Q: What does r²SCAN give for an In atom (neighbours O at 2.14, 2.15, 2.18, 2.25 and 2.31 Å; nearest metal Ga at 3.13 Å; 2.06 Å from the defect) at an O vacancy with one H 2.1 Å away (charge 0; as H on metal; the missing O was bonded to 2 In and 1 Zn; the metals nearest to the vacant site are In at 2.1 Å, In at 2.1 Å, Zn at 2.4 Å, Zn at 3.6 Å and Zn at 3.6 Å) in low-density non-crystalline InGaZnO4 (mass density 5.53 g/cm³) (remark: a learned potential made the glass; the structure isn't a minimum in HSE06; it may ionize in a larger cell; this form is never the stable one in HSE06)?
A: The s-orbital spin population in the atom's PAW sphere is 0.046 electrons, the atomic p spin population (PAW sphere) is 0.030 electrons and the d spin density integrated over the atom's PAW sphere is 0.005 electrons.

Q: What does r2SCAN+rVV10 give for the reaction Si-O + HCl → Si-Cl + H-O of one molecule with one Si-O bond in borosilicate glass (Si30B8O72 model, Si:B = 15:4) (at one 1.61 Å bond picked as typical, with the attacked Si bonded to 4 O, and the leaving O to 2 Si at an angle of 144° to the bond) (remark: not checked against measurements; the glass is a bond-switching model)?
A: The pre-reaction complex (PRC) formation energy from the free gas molecule and the empty glass host is -0.41 eV.

Task: estimate the r²SCAN result for brittle cleavage along a (10-10) sheet of Cd solutes occupying Al lattice sites in aluminum nitride (AlN) [P63mc, No. 186] (wurtzite structure, 1.62 Cd per nm² or 1 per 4 primitive cells of the plane, neutral cell, cut between atomic planes 1.79 Å apart, with Al and N outermost on both sides, with Cd in the crystal before cleaving) (remark: on a k-mesh that may miss the band edges).
Answer: calculated band gap including any defect levels 0.22 eV

Q: What does r²SCAN give for an In atom (bonded to 6 O; 3.09 Å from the defect) at interstitial H (charge -1; as H on metal; nearest metals In at 1.8 Å, In at 3.1 Å, In at 3.4 Å, In at 3.5 Å and In at 3.5 Å) in amorphous phase of In-Ga-Zn-O with 4:1:1 cation stoichiometry (remark: such values missed their lab check, which had only other elements; a learned potential made the glass; usually not the lowest form at this charge)?
A: The ¹¹⁵In NQCC (C_Q) is 258 MHz and the EFG asymmetry parameter η is 0.45.

Q: What does r2SCAN molecular dynamics give for one impact of a neutral 15 eV Ar atom on H-passivated 2×1 Si(100) surface with each dimer atom capped by a single H (incident along the normal, aimed at a point 0.1 Å from the middle of the widest gap between the top atoms, on a line that passes 1.91 Å from Si 1.2 Å below the top and 0.15 Å from Si 2.5 Å below the top, slab at 0 K, depths below the host's highest atom, negative above it) (remark: one trajectory, not a mean)?
A: The depth z of the projectile 1.3 fs into the simulation is -2.79 Å, the depth z of the projectile 8.9 fs into the simulation is -2.14 Å, the depth z of the projectile 16.6 fs into the simulation is -1.49 Å, the depth z of the projectile 24.3 fs into the simulation is -0.84 Å, the depth z of the projectile 32.3 fs into the simulation is -0.19 Å and the depth z of the projectile 41.5 fs into the simulation is 0.44 Å.

Task: estimate the PBE0-D3(BJ) on r2SCAN+rVV10 geometries result for the reaction C=C + HCl → C(Cl)-CH of one molecule with one C=C bond in hydrogenated amorphous carbon (a-C:H) with 36% H (modelled as C96H54) (at one 1.36 Å bond picked as typical, with the attacked C bonded to 3 C, and the double bond's other C to 3 C at angles of 117° and 117° to the bond) (remark: the same calculation in r2SCAN+rVV10 missed its lab check on reaction energies; the glass is a bond-switching model).
Answer: overall reaction energy from the free gas molecule and guest-free glass to the product (negative if downhill) 1.16 eV

Q: What does LC-ωPBE-D3(BJ)/SMD//B3LYP-D4 give for wet-chemical Si-H bond oxidation by aqueous H2SO5 in a SiH2(GeH3)-H cluster representing SiGe (3 further explicit waters, etchant at 1 mol/L, its parts already together, one-step oxidation) (remark: this method missed its lab check)?
A: The relative Gibbs energy of the pre-reactive complex (25 °C, separated reactants as zero) is 28.9 kJ/mol, the transition-state free energy at 25 °C referenced to infinitely separated reactants (Si–O and H–O bonds formed, Si–H and O–O bonds broken, 2 H transferred) is 160.2 kJ/mol and the Gibbs free energy of the product complex relative to the separated reactants at 25 °C is -407.6 kJ/mol.

Q: What does PBEsol at r2SCAN's lattice give for Be on Al's site next to interstitial H in zinc-blende AlAs [F-43m] (charge 0, C3v symmetry, local vibrational mode: the 3rd highest of 5, a bend or wag of H across its bonds to As and Be, 2-fold degenerate) (remark: may lie within the host's longitudinal optical band)?
A: The harmonic mode frequency ω (64-site supercell, Brillouin zone sampled at one point) is 420 cm⁻¹.

Task: estimate the optB86b-vdW on r2SCAN geometries result for Ir in an interstitial position in nickel monosilicide (NiSi) [Pnma, No. 62] (remark: not checked against measurements; it pushes an atom of Ni off its site).
Answer: heat of solution of Ir from bulk iridium 0.31 eV

Task: estimate the r2SCAN with half a core hole result for an O atom (neighbours Ga at 1.83 Å (which has 4 O), Ga at 1.84 Å (4 O)) in non-crystalline Ga-Zn oxide of metal composition Ga:Zn = 5:1 (defect-free, quenched sample 3, 1 eV broadening, energy scale calibrated to ZnO's measured peak) (remark: such values missed their lab check; a learned potential made the glass).
Answer: X-ray absorption onset E_onset at the O K edge (0.25 Mb criterion) 532.43 eV, O K-edge XAS intensity-weighted average energy (IWAE, 528–548 eV) 538.45 eV, E_peak (O K-edge XAS, peak 1 of 3) 534.6 eV, O K-edge XAS peak position (peak 2 of 3) 538.3 eV and photon energy at the 3rd of 3 O K-edge absorption maxima 542.1 eV

Task: estimate the r2SCAN+rVV10 result for a shorted capacitor of polar (Pca21) Hf0.5Zr0.5O2 (001) between O-ended RuO2(100) electrodes (8 cation planes thick, ordered alloy, rutile RuO2 strained to fit the film, abrupt single-domain model, polarization counted from cubic fluorite, with 1/2 O added and 1/2 H added for each outermost cation at its top interface, polarized away from the top interface, at the interface that the polarization points away from) (remark: not checked against measurements; the film became distorted at an interface; the film reconstructed here).
Answer: surface density of atomic contacts between the film's oxygen and the electrode's oxygen 2.5 per nm², d_min(film O–electrode O) 1.42 Å, mean interatomic distance for film–electrode O···O contacts 1.43 Å, areal density of contacts between oxygen in the film and ruthenium in the electrode 7.6 per nm², min. contact length (film O to electrode Ru) 1.83 Å and mean contact distance between the film's oxygen and the electrode's ruthenium atoms 1.99 Å

Task: estimate the r2SCAN ΔSCF result for an O atom (neighbours In at 2.07 Å (which has 6 O), In at 2.16 Å (6 O), In at 2.19 Å (5 O), In at 2.21 Å (5 O)) in non-crystalline In-Ga oxide of metal composition In:Ga = 1:1 (defect-free, quenched sample 7) (remark: not checked against measurements; a learned potential made the glass).
Answer: ΔEB(O 1s) with respect to the pristine-film O average 0.18 eV

Task: estimate the r2SCAN+rVV10//rev-vdW-DF2 result for the reaction SiH2F2* → SiHF2* + H* on Ir(100) (remark: the same calculation in rev-vdW-DF2 missed its lab check; it probably has a faster way to split; no saddle, as the path falls straight to the products; a reactant or product has no intact minimum).
Answer: highest energy on the proposed pathway, relative to the vapor-phase reactant -0.33 eV

Task: estimate the harmonic transition-state theory on rev-vdW-DF2 result for the reaction SiHCl3* → SiHCl2* + Cl* on Si-terminated Mo3Si(110) precovered with 8.9 Cl per nm² (1.35 nm² cell) (remark: this method missed its lab check on clean surfaces' barriers; the saddle has no imaginary mode on a rigid slab; the surface itself rearranges; the layer rearranges into a higher form than its reference, and a lower one may exist; DFT didn't follow the whole path; the saddle is mainly another motion than the bond's breaking).
Answer: decadic logarithm of the forward rate coefficient in s⁻¹ at 200 °C -23.0, decadic logarithm of the forward rate coefficient in s⁻¹ at 300 °C -17.2, decadic logarithm of the forward rate coefficient in s⁻¹ at 400 °C -13.0 and log10 of the reactive uptake coefficient at 300 °C, excluding site blocking by the layer -30.9

Task: estimate the PBEsol ΔSCF on r2SCAN+rVV10 geometries result for a C atom (in C12H29N3Ta; bonded to 2 H, N and C; one of 4 alike) of the adsorbed product of the step O-H* + Ta(NtBu)(NEt2)3 → O-Ta(NtBu)(NEt2)2* + HNEt2 on amorphous HfO2 with 6.7 OH per nm² (coverage 0.84 per nm²) (remark: not checked against measurements; one small patch, and a learned potential made the glass; the product may have lower forms).
Answer: core-level C 1s binding-energy shift (relative to C bonded to 2 H, N and C in gaseous Ta(NtBu)(NEt2)3, a mean over 6 such atoms) -0.88 eV

Q: What does rev-vdW-DF2 give for the band of the Al-O stretch of OH bonded to two Al (3 modes per cell) at the reacting site after the step O-SiMe3* + Al2Me6 → O-Al2Me5* + SiMe4 (earlier: SiMe3(NMe2) binds at O-H and loses NMe2 as HNMe2) on hydroxylated α-Al2O3(0001) slab bearing 15.3 bridging OH per square nanometer of surface (1.4 nm² cell) (remark: such values missed their lab check in r2SCAN+rVV10; the product may have lower forms; less sure, as it couples to atoms that were held)?
A: The harmonic vibrational frequency (intensity-weighted average) is 657 cm⁻¹.

Q: What does r2SCAN-D4//ωB97X-D3(BJ) give for the gas-phase formation of WO2(CH3CH2O)Cl and HCl from WO2Cl2 and CH3CH2OH by protonolysis (remark: the same calculation in ωB97M-V missed its lab check on activation energies)?
A: The enthalpy barrier at 298 K with respect to the free reactants on the singlet potential energy surface is 1.7 kJ/mol.

Task: estimate the DD-PBE0 on HSE06 geometries result for the N–Si complex (N_P–Si_Ga) in zinc-blende gallium phosphide (charge 0, spin 1/2, about Cs symmetry, nucleus: P with 4 Ga at 2.36 to 2.38 Å, 6.13 Å from the atom with the most spin, mean of 2 alike) (remark: probably depends on the cell's size).
Answer: spin density integrated over the atom's Voronoi cell 0.014 electrons

Q: What does DD-PBE0 on HSE06 geometries give for the C–Ga complex (C_O–Ga_Zr) in m-zirconia (charge +2, spin 1/2, on the O site with 3 Zr at a mean 2.09 Å, about C1 symmetry, nucleus: Ga with 1 C at 1.90 Å and 4 O at 1.93 to 2.04 Å, part of the defect, 1.9 Å from the atom with the most spin) (remark: the isotropic part lacks core polarization)?
A: The A_iso(⁶⁹Ga) is 313 MHz and the axial hyperfine coupling constant b of ⁶⁹Ga (with A∥ = a + 2b) is 14.8 MHz.

Task: estimate the transition-state theory on HSE06-D3(BJ)//r2SCAN+rVV10 result for the reaction O-SiMe(OMe)2* + H2O → O-SiMe(OH)(OMe)* + MeOH (co-reactant's ligand exchange; following O-H* + SiMe(OMe)3 → O-SiMe(OMe)2* + MeOH; the grafted Si is bonded to one O of the surface) on α-cristobalite SiO2(101) with 4.9 single silanols per nm² (1.63 nm² cell) (remark: r2SCAN+rVV10 missed its lab check on barriers; a higher saddle may lie on the way).
Answer: lg(r/s⁻¹) per vacant site for reaction from the gas phase at 100 °C and 1 Torr -7.7, lg(r/s⁻¹) per vacant site for reaction from the gas phase at 200 °C and 1 Torr -6.0, lg(r/s⁻¹) per vacant site for reaction from the gas phase at 300 °C and 1 Torr -4.9, lg(r/s⁻¹) per vacant site for reaction from the gas phase at 400 °C and 1 Torr -4.1, base-10 logarithm of the forward reaction rate constant (s⁻¹) from the adsorbed complex at 100 °C -5.4 and base-10 logarithm of the forward reaction rate constant (s⁻¹) from the adsorbed complex at 200 °C -2.0

Task: estimate the PBEsol result for the nonpolar orthorhombic Pbcn polymorph of HfO2 in which Sc occupies 6.25% of the metal positions and H occupies 3.12% of the anion positions (stress-free, one quasi-random Hf30Sc2O62H2 cell) (remark: not checked against measurements).
Answer: E − E_Pca2_1 77.3 meV per formula unit

Q: What does r2SCAN+rVV10 give for RP Ba3Sn2O7 (stress-free, space group I4/mmm, the ideal Ruddlesden-Popper cell's axes a ≤ b) (remark: this method missed its lab check)?
A: The soft-mode fraction of the ionic dielectric constant along a is 0.39 and the soft-mode fraction of the ionic dielectric constant along b is 0.39.

Task: estimate the LC-ωPBE-D3(BJ)/SMD//B3LYP-D4 result for the reaction of SiF(SiH3)3 with HOCl in water to give HCl and SiF(SiH3)2(OSiH3) (undissociated molecules at 1 mol/L in pure water, no explicit solvent) (remark: checked against only a few measurements).
Answer: ΔG at 25 °C -425.8 kJ/mol

Q: What does ωB97M-V/SMD//B3LYP-D4 with no outer waters give for [Zr(C5HF6O2)(OH)3(H2O)] in aqueous solution (distorted octahedral, singlet, ligand bound by 2 carbonyl O; ligand, in any protonation state: hexafluoroacetylacetonate)?
A: The ε_HOMO is -9.757 eV, the LUMO level (possibly a diffuse orbital) is -0.589 eV, the implicit solvation energy is -102.2 kJ/mol and the total dipole μ_tot is 7.98 D.